Computed values

When ordered Mg$_{0.25}$Zn$_{0.75}$Te$_{0.75}$Se$_{0.25}$ (Amm2) is calculated with HSE06, the E$_f$ is -0.74 eV atom⁻¹. We ran r²SCAN on Mg2CdZnTe4 (P-42m) and found that its E$_f$ is -0.80 eV atom⁻¹. When Ga$_3$Y$_2$N$_5$ (Imm2) is calculated with r²SCAN, the E$_f$ is -0.98 eV atom⁻¹. When HgCdSn2Se4 (C2/m) is calculated with HSE06 (remark: doubtful: it includes the strain energy of another functional's geometry), the E$_f$ is -0.37 eV atom⁻¹. When HgPdZr$_4$ (P4/mmm) is calculated with HSE06, the E$_f$ is -0.41 eV atom⁻¹. We ran LDA on In2Al5Sb7 (R3m) (remark: doubtful: it includes the strain energy of another functional's geometry) and found that its E$_f$ is -0.11 eV atom⁻¹. When Al$_2$Ga$_2$In$_3$As$_7$ (I$\bar{4}$m2) is calculated with TPSS (remark: doubtful: it includes the strain energy of another functional's geometry), the E$_f$ is -0.30 eV atom⁻¹. When CoTiSi (P4/nmm) is calculated with PBEsol, the E$_f$ is -0.82 eV atom⁻¹. We ran PBEsol on InVAsF$_6$ (P3) and found that its E$_f$ is -2.03 eV atom⁻¹. We ran PET-OMat-S (machine-learned potential) on Ga$_2$InSbAs$_2$ (Cm) and found that its E$_f$ is -0.23 eV atom⁻¹. We ran LDA on SnRuCo$_2$ (Fm$\bar{3}$m) and found that its E$_f$ is 0.19 eV atom⁻¹. We ran HSE06 on Ti$_4$BN$_3$ (Pm$\bar{3}$m) (remark: doubtful: it includes the strain energy of another functional's geometry) and found that its E$_f$ is -1.60 eV atom⁻¹. We ran MACE-MPA-0 (machine-learned potential) on CsY2TlS4 (P-6m2) and found that its E$_f$ is -1.67 eV atom⁻¹. We ran PBEsol on InHf$_4$B$_2$P (P$\bar{6}$m2) and found that its E$_f$ is -0.70 eV atom⁻¹. We ran HSE06 on AlPdPt$_2$ (Fmmm) and found that its E$_f$ is -0.83 eV atom⁻¹. When Sc4SbS4 (I4/m) is calculated with optB86b-vdW, the E$_f$ is -1.82 eV atom⁻¹. When ZnRh$_2$Co (P4/mmm) is calculated with HSE06, the E$_f$ is -0.46 eV atom⁻¹. When B3AlP2Sb2 (P3m1) is calculated with WC (remark: doubtful: it includes the strain energy of another functional's geometry), the E$_f$ is 0.13 eV atom⁻¹. We ran PET-OMat-S (machine-learned potential) on SnIn$_2$AgAu$_2$ (P$\bar{4}$m2) and found that its E$_f$ is -0.17 eV atom⁻¹. We ran WC on V2Ti2CN (Pm) (remark: doubtful: it includes the strain energy of another functional's geometry) and found that its E$_f$ is -1.03 eV atom⁻¹. We ran MACE-MPA-0 (machine-learned potential) on Cu$_3$RbSSe (P3m1) and found that its E$_f$ is -0.49 eV atom⁻¹. When SnHgAg$_2$Se$_4$ (I$\bar{4}$2m) is calculated with WC (remark: doubtful: it includes the strain energy of another functional's geometry), the E$_f$ is -0.19 eV atom⁻¹. When Cd2Zn3STe4 (R3m) is calculated with r²SCAN+rVV10, the E$_f$ is -0.53 eV atom⁻¹. When ZnHgSi2O6 (R3) is calculated with r²SCAN, the E$_f$ is -1.89 eV atom⁻¹.